Simulation summary

| Crystal | Space group | Case | Theory | Remark | Result |
|---|---|---|---|---|---|
| monoclinic CaMgCl$_4$ | No. 12 | chlorine-site selenium ($\mathrm{Se_{Cl}}$) (next to 1 Ca and 2 Mg), 1 in 24 | r2SCAN+rVV10 | - | total magnetic moment per cell 1 μ_B; maximum spin magnetic moment on a single atom 0.523 μ_B |
| rhombohedral ordered In$_{0.25}$Ga$_{0.75}$P | No. 160 | neutral gallium vacancy defect ($\mathrm{Vac_{Ga}}$) (site 3 of 3), 32-atom cell | SCAN | doubtful: the moment doesn't fit the electron count, so bands are partly filled on this k-mesh | total magnetic moment per cell 1.517 μ_B; maximum spin magnetic moment on a single atom 0.216 μ_B |
| Sn3SiGe4 | P3m1 | Sb substituting for Ge (next to 1 Ge and 3 Si), 6.25% Sb | GGA-PBE | doubtful | total magnetic moment per cell 0.000 μ_B; maximum spin magnetic moment on a single atom 0.000 μ_B |
| monoclinic ordered Ge$_{0.5}$Si$_{2.5}$N$_4$ | No. 6 | neutral nitrogen vacancy defect ($\mathrm{Vac_{N}}$) (site 1 of 8), 28-atom cell | GGA-PBE | - | total magnetic moment per cell 0.984 μ_B; maximum spin magnetic moment on a single atom 0.213 μ_B |
| trigonal TiSn$_2$S$_6$ | No. 164 | titanium-site vanadium, 1 in 4 | vdW-DF2 | doubtful | total magnetic moment per cell 1 μ_B |
| 2H-MoSe2 | P63/mmc | Nb substituting for Mo, under +3% of biaxial strain in the (0001) plane, 25% Nb | PBE+D3(BJ) | doubtful: the moment doesn't fit the electron count, so bands are partly filled on this k-mesh | total magnetic moment per cell 0.531 μ_B; maximum spin magnetic moment on a single atom 0.321 μ_B |
| zinc blende SnC | No. 216 | carbon-site boron ($\mathrm{B_{C}}$), 25% B | GGA-PBEsol | doubtful | total magnetic moment per cell 0.312 μ_B; maximum spin magnetic moment on a single atom 0.078 μ_B |
| rock salt SrO | - | strontium-site silver ($\mathrm{Ag_{Sr}}$), 6.25% Ag | DFT-LDA | doubtful | total magnetic moment per cell 1 μ_B; maximum spin magnetic moment on a single atom 0.247 μ_B |
| monoclinic ordered Sn$_{0.5}$Ge$_{0.5}$O$_2$ | No. 13 | neutral tin vacancy defect ($\mathrm{Vac_{Sn}}$), 24-atom cell | DFT-LDA | - | total magnetic moment per cell 4 μ_B; maximum spin magnetic moment on a single atom 0.669 μ_B |
| NbFeSb half-Heusler | - | neutral niobium vacancy defect ($\mathrm{Vac_{Nb}}$), 24-atom cell | r²SCAN | - | total magnetic moment per cell 5 μ_B; maximum spin magnetic moment on a single atom 1.940 μ_B |
| half-Heusler ScNiSb | No. 216 | neutral scandium interstitial ($\mathrm{Sc_{i}}$), 24-atom cell | DFT-LDA | doubtful: the moment doesn't fit the electron count, so bands are partly filled on this k-mesh | total magnetic moment per cell 0.721 μ_B; maximum spin magnetic moment on a single atom 0.092 μ_B |
| ZrSSe | - | neutral sulfur vacancy defect ($\mathrm{Vac_{S}}$) (site 2 of 3) in a sheet, 24-atom cell | r2SCAN+D3(BJ) | doubtful: the moment doesn't fit the electron count, so bands are partly filled on this k-mesh | total magnetic moment per cell 1.5 μ_B; maximum spin magnetic moment on a single atom 0.161 μ_B |
| K2TaNbO6 | Amm2 | neutral O vacancy (site 3 of 5), 30-atom cell | rVV10 | doubtful | total magnetic moment per cell 0.210 μ_B; maximum spin magnetic moment on a single atom 0.029 μ_B |
| rhombohedral MnZnO$_3$ | No. 155 | manganese-site lanthanum ($\mathrm{La_{Mn}}$), 1 in 8 | r²SCAN | - | total magnetic moment per cell 4 μ_B; maximum spin magnetic moment on a single atom 2.406 μ_B |
| HgZnC2O6 | R-3 | Ag substituting for Hg, 1 in 4 | GGA-PBE | - | total magnetic moment per cell 0.999 μ_B; maximum spin magnetic moment on a single atom 0.322 μ_B |
| monoclinic ordered Ge$_{1.5}$Si$_{1.5}$N$_4$ | No. 6 | neutral germanium vacancy defect ($\mathrm{Vac_{Ge}}$) (site 1 of 3), 28-atom cell | GGA-PBEsol | - | total magnetic moment per cell 3.988 μ_B; maximum spin magnetic moment on a single atom 0.648 μ_B |